First-principles data

SrPdSi3 [I4mm], (100) surface, 10.7 Å film
functional: PET-OMAD-S (machine-learned potential)
surface energy per unit area: 0.90 J/m2

BeHgZnS3 [Imm2], (100) slab, 7.4 Å film
functional: GGA-PBEsol
valence band maximum below the vacuum level: 5.50 eV

ordered GeSe0.5Te0.5 [Pmc2_1], sheet, 3 layers
functional: SCAN
remark: doubtful: the cells may differ in a second way, such as a distortion that only some of them made, so their differences needn't come from the stated change
electron affinity: 4.02 eV

TiNb3C2As2 [P3m1], (11-20) surface, 8.2 Å film
functional: HSE
WF: 4.10 eV

Ti2AlC MAX phase [P63/mmc], Pt substituting for Ti, 25% Pt
functional: r²SCAN
near-Fermi-level density of states (DOS, window half-width ≈ 0.4 eV): 0.479 states/eV per atom

MnS2 [P-3m1], sheet, 3 layers
functional: HSE03
largest single-site spin moment (m_max): 3.437 μ_B

Nb4WCr3N4 [P4mm], neutral niobium-site vacancy (V_Nb) (site 2 of 4), 48-atom cell
functional: HSEsol
near-Fermi-level density of states (DOS, window half-width ≈ 0.4 eV): 0.295 states/eV per atom

YHfP2, (11-20) film, about 8 Å thick (on the ordered crystal's own axes), with Lu for the outermost Y
functional: HSE
computed energy band gap: 0.00 eV

Sc2Ge2Te5 [R3m]
functional: LDA
near-Fermi-level density of states (DOS, window half-width ≈ 0.4 eV): 0.206 states/eV per atom

α-HGaO2 [Pnma], (010) surface, 5.9 Å film
functional: HSE
valence band maximum below the vacuum level: 8.46 eV

CrNi3Te4 [P-43m], neutral chromium-site vacancy (V_Cr), 32-atom cell, from the pure elements
functional: r²SCAN
remark: doubtful: it includes the strain energy of another functional's geometry
ΔEf: 0.49 eV

Hf2S3 [R-3], (11-20) slab, 9.1 Å film
functional: HSE
WF: 4.47 eV

Ag9Cu [P4/m], (101) slab, 13.5 Å film
functional: rev-vdW-DF2
remark: doubtful: the k-mesh, or the interpolation on it, may be too coarse
near-Fermi-level density of states (DOS, window half-width ≈ 0.2 eV): 0.296 states/eV per atom

ScCu9In2 [C2/m]
functional: GGA-PBEsol
near-Fermi-level density of states (DOS, window half-width ≈ 0.4 eV): 0.477 states/eV per atom

ordered Cu2ZnSnSe0.5S1.5Te2 [Cm]
functional: PET-MAD-S 1.6 (machine-learned potential)
transverse wave speed cT in a polycrystalline solid: 2.082 km s⁻¹
θD from the mean sound velocity: 238.9 K

Cd2Zn4S3Se3 [Pm], indium incorporated on the zinc sublattice (In_Zn) (site 1 of 4), 1 in 8
functional: r²SCAN
substitution energy E_sub: 1.56 eV

Sr2Pd6Cu3Ag [P-6m2]
functional: r²SCAN
average volume per atom: 18.1 Å3/atom

Sr2Sb [I4/mmm], gallium incorporated on the antimony sublattice (Ga_Sb), 1 in 10
functional: HSE
total spin moment ms of the cell: 2 μ_B
largest single-site spin moment (m_max): 0.424 μ_B

ordered In0.5Ga0.5S0.5Se0.5 [P3m1], sheet, 1 layer
functional: HSE06+D3
mean NN distance: 2.496 Å
geometric thickness (center to center of the outermost atoms): 4.979 Å
a-axis length: 3.800 Å

TiMo2NbSe8 [Pmm2]
functional: PET-OMat-S (machine-learned potential)
remark: doubtful: it includes the strain energy of another functional's geometry
ΔEf: -0.76 eV per atom

La4HfAs5 [I4]
functional: HSE
near-Fermi-level density of states (DOS, window half-width ≈ 0.4 eV): 0.205 states/eV per atom

Mn2CoO6, iron incorporated on the manganese sublattice (Fe_Mn) in a sheet, 16.7% Fe
functional: GGA-PBEsol
remark: not the ground state; doubtful: the cells may be in different spin or electronic states, so their differences needn't come from the stated change
WF: 7.39 eV

Sr4Ag [I4/m], (001) slab, 8.1 Å film
functional: GGA-PBEsol
remark: doubtful
near-Fermi-level density of states (DOS, window half-width ≈ 0.2 eV): 1.090 states/eV per atom

NbIr2Cu, (100) film, about 8 Å thick ({110} on the underlying tetragonal axes), with Pd for the outermost Cu
functional: HSEsol+SOC
WF: 4.85 eV